First-principles data

* tetragonal SnZrSr<sub>2</sub>O<sub>6</sub> (space group I4/m): HSE06@PBE calculated band gap 6.06 eV
* HfMoSe2Te2, 2D slab: HSE calculated band gap 0.00 eV
* trigonal NbMoW<sub>2</sub>Se<sub>8</sub> (space group P3m1), at 4 GPa: PBE+D3(BJ) volume 18.8 Å³/atom
* orthorhombic Ti<sub>3</sub>ScC<sub>4</sub> (space group Cmmm), -1.5% biaxial strain in the (010) plane: GGA-PBEsol lattice constant a 6.093 Å, lattice constant b 8.795 Å, lattice constant c 3.037 Å, density 4.827 g/cm³, mean distance to the nearest neighbour 2.139 Å, shortest distance from Sc to its first shell of neighbours 2.202 Å
* Pb8SSe7 (space group Pmmm): HSE calculated band gap 0.83 eV
* EuNi2As2 (space group I4/mmm): MACE-MPA-0 (machine-learned potential) formation energy -0.74 eV/atom
* cubic FeMn (space group Pm-3m): GGA-PBE calculated band gap 0.00 eV
* monoclinic ordered W<sub>0.25</sub>Mo<sub>0.75</sub>N (space group C2/m), -3% uniaxial strain along [010]: r²SCAN volume 9.9 Å³/atom
* monoclinic iron oxychloride (FeOCl) (space group P2/c): LDA+U calculated band gap 1.81 eV; vs lab value: FeOCl (Pmmn): band gap = 1.9 eV
* LuTaO4 (space group P-4m2): GW (G0W0 from PBE) (remark: doubtful) calculated band gap 2.55 eV
* blue gold (In<sub>2</sub>Au): PET-OMat-S (machine-learned potential) lowest optical phonon at the zone centre (negative if imaginary) 108.3 cm⁻¹
* monoclinic ordered PbSnS<sub>1.2</sub>Te<sub>0.8</sub> (space group Cm): PET-OMAD-S (machine-learned potential) bulk modulus 38 GPa